When (cyclopentadienyl)indium adsorbed on amorphous Al2O3 with 7.2 OH/nm² (supercell area of 1.11 nm²) is calculated with r²SCAN+rVV10 (remark: one patch of a glass that a learned potential made; the adsorbed molecule has a nearly broken bond; the slab has a lower form), the change in the cell's dipole moment on adsorption (positive if its positive end points outward) is 0.05 e Å, the zero-point correction to the adsorption energy is 0.02 eV and the harmonic entropy of adsorption (250 °C, 1 bar) is -167 J/(mol K).
When H2 adsorbed on a full inhibitor layer of hexafluoroacetylacetone (enol) (bound by Hhfac → C5HO2F6* + ½ H2; 2.6 per nm²) on bare molybdenum(110) (supercell area of 1.54 nm²) is calculated with r²SCAN+rVV10, the change in the cell's dipole moment on adsorption (positive if its positive end points outward) is -0.01 e Å, the change in work function on adsorption is 0.01 eV, the zero-point correction to the adsorption energy is 0.12 eV and the harmonic entropy of adsorption (250 °C, 1 bar) is -118 J/(mol K).
We ran r²SCAN+rVV10 on pinacolborane adsorbed on amorphous SiO2 with a methylated surface, used as a model of SiOCH, having 2.8 Si-CH3 and 1.4 OH per square nanometer (supercell area of 1.45 nm²) (remark: one patch of a glass that a learned potential made; the slab may have a lower form) and found that its change in the cell's dipole moment on adsorption (positive if its positive end points outward) is -0.09 e Å, its zero-point correction to the adsorption energy is 0.04 eV and its harmonic entropy of adsorption (250 °C, 1 bar) is -177 J/(mol K).
We ran r²SCAN+rVV10 on 3-hexyne adsorbed on bare tungsten(110) (supercell area of 1.13 nm²) and found that its change in the cell's dipole moment on adsorption (positive if its positive end points outward) is 0.56 e Å, its change in work function on adsorption is -0.91 eV, its zero-point correction to the adsorption energy is -0.02 eV and its harmonic entropy of adsorption (250 °C, 1 bar) is -208 J/(mol K).
We ran r²SCAN+rVV10 on tricarbonyl(trimethylenemethane)ruthenium adsorbed on amorphous Si3N4 surface with 4.3 NH2 nm⁻² and 4.3 NH nm⁻² (supercell area of 1.16 nm²) (remark: one patch of a glass that a learned potential made; the slab has a lower form) and found that its change in the cell's dipole moment on adsorption (positive if its positive end points outward) is -0.26 e Å, its zero-point correction to the adsorption energy is 0.02 eV and its harmonic entropy of adsorption (250 °C, 1 bar) is -174 J/(mol K).
When MoO2Cl2 adsorbed on bare copper(111) (supercell area of 0.88 nm²) is calculated with r²SCAN+rVV10, the change in the cell's dipole moment on adsorption (positive if its positive end points outward) is -0.26 e Å, the change in work function on adsorption is 0.55 eV, the zero-point correction to the adsorption energy is -0.01 eV and the harmonic entropy of adsorption (250 °C, 1 bar) is -167 J/(mol K).
When aniline adsorbed on TiN(111), with a full layer of O in the places of the next N, and H on one O in three (0.93 nm² cell) is calculated with r²SCAN+rVV10, the change in the cell's dipole moment on adsorption (positive if its positive end points outward) is 0.32 e Å, the change in work function on adsorption is -0.62 eV, the zero-point correction to the adsorption energy is 0.04 eV and the harmonic entropy of adsorption (250 °C, 1 bar) is -174 J/(mol K).
We ran r²SCAN+rVV10 on H2 adsorbed on a full inhibitor layer of butylphosphonic acid (bound by BuPO3H2 → PC4H10O3* + ½ H2; 5.7 per nm²) on bare ruthenium(0001) (supercell area of 1.57 nm²) (remark: includes a rearrangement of the surface) and found that its change in the cell's dipole moment on adsorption (positive if its positive end points outward) is -0.11 e Å, its change in work function on adsorption is 0.14 eV, its zero-point correction to the adsorption energy is 0.14 eV and its harmonic entropy of adsorption (250 °C, 1 bar) is -120 J/(mol K).
When (dimethylamino)trimethylsilane adsorbed on Cu2O(100) with 5.6 bridging OH per nm² (a model of copper's native oxide) (1.43 nm² cell) is calculated with r²SCAN+rVV10, the change in the cell's dipole moment on adsorption (positive if its positive end points outward) is 0.29 e Å, the zero-point correction to the adsorption energy is 0.02 eV and the harmonic entropy of adsorption (250 °C, 1 bar) is -185 J/(mol K).